Calculated properties

* low-density amorphous InGaZnO₄ (5.24 g/cm³), O atom (neighbours Ga at 1.94 Å (which has 5 O), Zn at 1.95 Å (4 O), In at 2.21 Å (5 O), In at 2.33 Å (4 O); 4.62 Å from the defect) at an O vacancy holding two H (charge +1; as one H on metal and a hydroxyl; the missing O was bonded to 1 In, 1 Ga and 1 Zn; nearest metals Ga at 1.7 Å, Zn at 2.0 Å, Zn at 2.9 Å, In at 3.0 Å and In at 3.6 Å): LAK on r²SCAN geometries (remark: not checked against measurements; a learned potential made the glass) isotropic ¹⁷O hyperfine coupling -62.6 MHz, principal ¹⁷O hyperfine value (smallest in size) -54.2 MHz, principal ¹⁷O hyperfine value (middle in size) -54.6 MHz, principal ¹⁷O hyperfine value (largest in size) -79.0 MHz
* pristine Mo(110) surface, reaction NH2* → NH* + H* (ligand's decomposition on a metal; following NH3 → NH2* + H), 1.12 nm² surface cell: RPBE//r²SCAN+rVV10 activation barrier 0.63 eV, reverse barrier 1.37 eV
* Si(110)–H surface, loss peak (mostly the Si-H stretch of SiH bonded to three Si) in the infrared difference spectrum (after less before, reacting groups only, field normal to the surface, 20 cm-1 line width) of the step H* + H* → H2(g) (at two bonded surface atoms (Si-H and Si-H)), cell area 1.3 nm²: r²SCAN+rVV10 (remark: the product may have lower forms) harmonic wavenumber 2147 cm-1
* hydroxylated α-Al₂O₃(0001) slab carrying 15.3 bridging OH groups per square nanometer of surface, surface O atom (bonded to Al, and to Ta of the adsorbate; 0.4 Å above the adsorbate-free surface's top heavy atom) beside the adsorbed product of the step O-H* + Ta(NMe2)5 → O-Ta(NMe2)4* + HNMe2, surface concentration Γ = 0.73 nm⁻²: PBEsol ΔSCF on r²SCAN+rVV10 geometries (remark: its lab check passed, but had no case like this; the product may have lower forms) core-level O 1s binding energy (from the vacuum level of the adsorbate-free surface, calibrated to one measured line) 534.33 eV, core-level O 1s binding-energy shift (relative to the substrate's own line) -0.01 eV
* gaseous MgCp(CF3): PBE0-D3(BJ) shortest Mg-C distance (centre to ligand) 2.139 Å, longest Mg-C distance (centre to ligand) 2.295 Å, intrinsic atomic orbital charge on the central Mg 1.59 e, Bader charge on the central Mg 1.65 e
* Ge, Co_{Ge}: DFT (r2SCAN) distance from the Co atom to its nearest neighbour, Ge (charge 0) 2.29 Å, displacement of the Co atom from the lattice site (charge 0) 0.03 Å, distance from the Co atom to its nearest neighbour, Ge (charge -1) 2.29 Å, displacement of the Co atom from the lattice site (charge -1) 0.06 Å
* AlN(101̄0) terminated by Al–NH₂ and N–H groups (one per surface Al and N, respectively), reaction N-AlMe(OiPr)* + N → N-AlMe(OCMe2)* + NH (hydrogen abstraction by a radical; following N-H* + AlMe2(OiPr) → N-AlMe(OiPr)* + CH4; the grafted Al is bonded to one N and one NH2 of the surface), 0.93 nm² supercell: HSE06-D3(BJ)//r²SCAN+rVV10 lowest unoccupied level of the slab (after the step, with any gaseous product gone, relative to vacuum) -1.16 eV
* surface-bound Ta(C₂H₅)I₄ on aluminum-terminated Al₃Ta(110): rev-vdW-DF2 net Bader charge on the adsorbate -2.02 e, work function change on adsorption (one adsorbate per 1.4 nm²) 1.02 eV, highest harmonic wavenumber of the adsorbate 2999 cm-1
* thermal ALD of NiSi2 on Si-terminated NiSi2(111) from Ni(dmap)2, then Si3H8, doses: 10 Pa for 2 s then 100 Pa for 10 s, with 5 s purges, dmap: 1-dimethylamino-2-propoxide: a mean-field microkinetic model on RPBE//rev-vdW-DF2 (worse than guessing on published processes) (remark: this model missed its lab check; growth from the precursor alone may be false; the model has no sink for the precursor's carbon, so any that stays limits growth; saturation is unsure, as dense layers rebuild the surface; no growth of NiSi2; that may be false, as this functional puts deposition too far uphill) net Ni growth per cycle (400 °C) 0.00 atoms/nm², net Si growth per cycle (400 °C) 0.00 atoms/nm²
* the gas-phase dissociative ionization e⁻ + WOCl → WO + Cl⁺ + 2 e⁻: ωB97M-V//ωB97X-D3(BJ) (remark: not checked against measurements; a ground state's spin is unsure) thermochemical threshold energy at 0 K 17.41 eV
* monoclinic HfO₂, As_{O}, 3-coordinate O site, mean O–Hf bond length 2.08 Å, spin-only moments 0 μB (charge +5) and 1 μB (charge +4), charge +4 in a higher-lying local minimum: DFT (r2SCAN) (remark: it has rearranged away from the named sites; one charge is never the lowest (negative U)) mass-weighted displacement ΔQ between the charge states (+5/+4) 6.44 amu^½ Å, largest displacement of an atom between the charge states (+5/+4) 0.49 Å
* amorphous In-Ga oxide (In:Ga = 1:2), Ga atom (neighbours O at 1.82, 1.88, 1.90 and 1.93 Å; H at 2.04 Å; nearest metal Ga at 2.87 Å; 2.04 Å from the defect) at interstitial H (charge 0; as H on metal; nearest metals Ga at 2.0 Å, Ga at 2.7 Å, Ga at 2.8 Å, Ga at 3.0 Å and Ga at 3.1 Å): LAK on r²SCAN geometries (remark: a learned potential made the glass; this form is never the stable one in HSE06) net s spin on the atom (in its PAW sphere) -0.007 electrons, net p spin on the atom (in its PAW sphere) 0.004 electrons, net d spin on the atom (in its PAW sphere) 0.018 electrons
* m-Hf₀.₅Zr₀.₅O₂ (100) slab in vacuum (P21/c, 8 cation layers), Hf and Zr alternating from plane to plane, clean and uncapped: HSE06 on r²SCAN+rVV10 geometries (remark: this method missed its lab check; the k-mesh can miss a band edge) ionisation energy (from the bulk band edge, mean of both faces) 8.56 eV
* α-cristobalite SiO₂ (101) with silanol number αOH = 4.9 nm⁻² (single silanols), Cl atom (bonded to Ge; accepting an H bond from O; one of 2 alike) of intact adsorbed GeCl2, surface concentration Γ = 0.61 nm⁻²: PBEsol ΔSCF on r²SCAN+rVV10 geometries (remark: not checked against measurements) core-level Cl 2p3/2 binding-energy shift (relative to Cl bonded to Ge in gaseous GeCl2) -1.09 eV
* Σ21 (111) twist grain boundary in fcc Ir: LAK + Landauer transport (remark: the same calculation in r2SCAN missed its lab check) specific resistance 0.463 fΩ m², mean electron reflection probability 46.2 %, Landauer conductance per area 0.9984 ×10¹⁵ S/m²
* amorphous In-Ga-Zn oxide (In:Ga:Zn = 5:1:6), defect-free: DFT (r2SCAN) (remark: such values missed their lab check; a learned potential made the glass) mean size of the quadrupole coupling C_Q of ⁶⁷Zn (highest of 4 quenched samples) 20.6 MHz, scatter (1σ) of the mean size of the quadrupole coupling C_Q of ⁶⁷Zn (over 4 quenched samples) 0.2 MHz, mean size of the quadrupole coupling C_Q of ⁷¹Ga (mean over 4 quenched samples) 17.6 MHz, mean size of the quadrupole coupling C_Q of ⁷¹Ga (lowest of 4 quenched samples) 15.9 MHz, mean size of the quadrupole coupling C_Q of ⁷¹Ga (highest of 4 quenched samples) 18.5 MHz, scatter (1σ) of the mean size of the quadrupole coupling C_Q of ⁷¹Ga (over 4 quenched samples) 1.2 MHz